Computed values

| Compound | Case | Functional | Remark | Result |
|---|---|---|---|---|
| the reaction Co(tmeda)Cl2* + AlH2* → Co(tmeda)Cl* + AlH2Cl* on Al/Co-terminated CoAl(110) | tmeda: tetramethylethylenediamine | harmonic transition-state theory on rev-vdW-DF2 | this method missed its lab check on barriers; only an estimate, as no saddle converged; further bonds break past the saddle | base-10 logarithm of the per-site forward rate constant in s⁻¹ at 200 °C and unit coverages 4.1; base-10 logarithm of the per-site forward rate constant in s⁻¹ at 300 °C and unit coverages 5.6; base-10 logarithm of the per-site forward rate constant in s⁻¹ at 400 °C and unit coverages 6.7; log10 of the reverse reaction rate per site in s⁻¹ at unit coverages and 300 °C -7.6 |
| Ru(CH3)F4* + H* → RuF4* + CH4* step on the (0001) surface of Ru | - | harmonic transition-state theory on r²SCAN+rVV10//rev-vdW-DF2 | the same calculation in rev-vdW-DF2 missed its lab check on barriers | base-10 logarithm of the per-site forward rate constant in s⁻¹ at 200 °C and unit coverages -3.2; base-10 logarithm of the per-site forward rate constant in s⁻¹ at 300 °C and unit coverages -0.3; base-10 logarithm of the per-site forward rate constant in s⁻¹ at 400 °C and unit coverages 1.8; log10 of the reverse reaction rate per site in s⁻¹ at unit coverages and 300 °C -1.5 |
| the reaction CH2CH(CH2)O* → CH2CHCH2* + O* on Mo(111) | - | harmonic transition-state theory on r²SCAN+rVV10//rev-vdW-DF2 | the same calculation in rev-vdW-DF2 missed its lab check on barriers | base-10 logarithm of the forward reaction rate constant in s⁻¹ at 200 °C 8.9; base-10 logarithm of the forward reaction rate constant in s⁻¹ at 300 °C 9.7; base-10 logarithm of the forward reaction rate constant in s⁻¹ at 400 °C 10.3; log10 of the reverse reaction rate per site in s⁻¹ at unit coverages and 300 °C -2.6 |
| the reaction MoO(OH)* → MoO2* + H* on Mo/Si-terminated tetragonal MoSi2(110) | - | harmonic transition-state theory on r²SCAN+rVV10//rev-vdW-DF2 | the same calculation in rev-vdW-DF2 missed its lab check on barriers | base-10 logarithm of the forward reaction rate constant in s⁻¹ at 200 °C 4.0; base-10 logarithm of the forward reaction rate constant in s⁻¹ at 300 °C 5.4; base-10 logarithm of the forward reaction rate constant in s⁻¹ at 400 °C 6.4; log10 of the reverse reaction rate per site in s⁻¹ at unit coverages and 300 °C 4.0 |